C4H16I4N2O2Sn [P21/c] by r²SCAN+rVV10 => nearest neighbours (H–O) 0.97 Å, nearest neighbours (N–H) 1.03 Å, nearest neighbours (H–C) 1.09 Å, nearest neighbours (H–I) 2.69 Å, nearest neighbours (Sn–I) 3.14 Å
alpha-calcium fluoride by DFT (r2SCAN) => nearest neighbours (Ca–F) 2.36 Å
K2Hg(NO3)2 [C2/m] by DFT (r2SCAN) => nearest neighbours (N–O) 1.25 Å, nearest neighbours (K–O) 2.80 Å, nearest neighbours (Hg–O) 3.34 Å
Y3Ni2Al9 [Immm] by DFT (r2SCAN) => nearest neighbours (Ni–Al) 2.44 Å, nearest neighbours (Al–Al) 2.59 Å, nearest neighbours (Y–Al) 3.09 Å, nearest neighbours (Y–Ni) 3.09 Å
potassium thallium platinum oxide (K2Tl2PtO6) [C2/m] by DFT (r2SCAN) => nearest neighbours (Pt–O) 2.01 Å, nearest neighbours (Tl–O) 2.30 Å, nearest neighbours (K–O) 2.69 Å
scandium nickel silver carbide (Sc2NiAgC) [P4/mmm] by DFT (r2SCAN) => nearest neighbours (Ni–C) 1.84 Å, nearest neighbours (Sc–C) 2.29 Å, nearest neighbours (Sc–Ag) 2.94 Å
La8Bi5Sb [I-4] by r²SCAN+rVV10 => nearest neighbours (La–Sb) 3.23 Å, nearest neighbours (La–Bi) 3.27 Å
CeAmIn6 intermetallic [P4/mmm] by DFT (r2SCAN) => nearest neighbours (Am–In) 3.29 Å, nearest neighbours (In–In) 3.29 Å, nearest neighbours (Ce–In) 3.31 Å